According to PBE0-D3(BJ), gaseous Hf(OiPr)4 has a permanent dipole moment of 0.28 D, a highest occupied molecular orbital (HOMO) energy of -7.36 eV, a theoretical HOMO–LUMO gap of 7.09 eV, a zero point energy of 1026.5 kJ/mol, a S⦵(298 K) of 736 J/(mol K) and a strongest IR band position (harmonic) of 1211 cm-1.

According to PBE0-D3(BJ), gaseous W(OiPr)5 has a permanent dipole moment of 1.29 D, a highest occupied molecular orbital (HOMO) energy of -4.53 eV, a theoretical HOMO–LUMO gap of 3.35 eV, a zero point energy of 1290.0 kJ/mol, a S⦵(298 K) of 799 J/(mol K) and a strongest IR band position (harmonic) of 999 cm-1.

At the scalar-relativistic r2SCAN level, the N–Ni pair (neutral atoms, isolated) (lowest electronic state located, positive if the negative end points away from Ni) shows a net electric dipole at a pair distance of 0.9 Å of -0.63 D, a net electric dipole at a pair distance of 1 Å of 0.00 D, a net electric dipole at a pair distance of 1.1 Å of 0.75 D, a net electric dipole at a pair distance of 1.2 Å of 1.48 D, a net electric dipole at a pair distance of 1.3 Å of 2.14 D and a net electric dipole at a pair distance of 1.4 Å of 2.69 D.

At the scalar-relativistic r2SCAN level, the C–W pair (neutral atoms, isolated) (lowest electronic state located, positive if the negative end points away from W) shows a net electric dipole at a pair distance of 0.2 Å of 1.20 D, a net electric dipole at a pair distance of 0.25 Å of 1.39 D, a net electric dipole at a pair distance of 0.3 Å of 1.47 D, a net electric dipole at a pair distance of 0.35 Å of 1.23 D, a net electric dipole at a pair distance of 0.4 Å of 0.86 D and a net electric dipole at a pair distance of 0.45 Å of 0.74 D.

At the ωB97M-V without VV10//ωB97X-D3(BJ) level, gaseous Rh(acac)(cod) (name: (acetylacetonato)(1,5-cyclooctadiene)rhodium) shows a permanent dipole moment of 0.51 D.

At the scalar-relativistic r2SCAN level, the Rh–Hf pair (neutral atoms, isolated) (lowest electronic state located, positive if the negative end points away from Hf) shows a net electric dipole at a pair distance of 0.35 Å of 2.61 D, a net electric dipole at a pair distance of 0.4 Å of 2.00 D, a net electric dipole at a pair distance of 0.45 Å of -1.73 D, a net electric dipole at a pair distance of 0.5 Å of 1.52 D, a net electric dipole at a pair distance of 0.6 Å of 0.97 D and a net electric dipole at a pair distance of 0.7 Å of 3.29 D.

At the ωB97M-V without VV10//ωB97X-D3(BJ) level, gaseous SbHBr2 (name: dibromohydridoantimony) shows a permanent dipole moment of 2.35 D.

According to scalar-relativistic r2SCAN, an isolated pair of neutral F and Cs atoms (lowest electronic state found, positive if the Cs end is positive) has a net electric dipole at a pair distance of 1.1 Å of -0.57 D, a net electric dipole at a pair distance of 1.2 Å of -0.71 D, a net electric dipole at a pair distance of 1.3 Å of -0.65 D, a net electric dipole at a pair distance of 1.4 Å of -0.38 D, a net electric dipole at a pair distance of 1.5 Å of 0.14 D and a net electric dipole at a pair distance of 1.6 Å of 0.90 D.

At the PBE0-D3(BJ) level, gaseous Ag(guan) (guan: N,N'-diisopropyl-2-dimethylamidoguanidinato) shows a permanent dipole moment of 0.35 D, a highest occupied molecular orbital (HOMO) energy of -5.44 eV, a theoretical HOMO–LUMO gap of 3.53 eV, a zero point energy of 756.7 kJ/mol, a S⦵(298 K) of 553 J/(mol K) and a strongest IR band position (harmonic) of 1514 cm-1.

At the PBE0-D3(BJ) level, gaseous MoHBr5 shows a permanent dipole moment of 0.87 D, a highest occupied molecular orbital (HOMO) energy of -7.51 eV, a theoretical HOMO–LUMO gap of 2.50 eV, a zero point energy of 31.1 kJ/mol, a S⦵(298 K) of 462 J/(mol K) and a strongest IR band position (harmonic) of 590 cm-1.

According to PBE0-D3(BJ), gaseous LaCp2Et has a permanent dipole moment of 0.57 D, a highest occupied molecular orbital (HOMO) energy of -5.51 eV, a theoretical HOMO–LUMO gap of 4.32 eV, a zero point energy of 599.9 kJ/mol, a S⦵(298 K) of 521 J/(mol K) and a strongest IR band position (harmonic) of 783 cm-1.

At the scalar-relativistic r2SCAN level, an isolated pair of neutral Ti and W atoms (lowest electronic state found, positive if the W end is positive) shows a net electric dipole at a pair distance of 0.7 Å of -1.65 D, a net electric dipole at a pair distance of 0.8 Å of -0.45 D, a net electric dipole at a pair distance of 0.9 Å of 0.19 D, a net electric dipole at a pair distance of 1 Å of 0.36 D, a net electric dipole at a pair distance of 1.1 Å of 0.20 D and a net electric dipole at a pair distance of 1.2 Å of -0.10 D.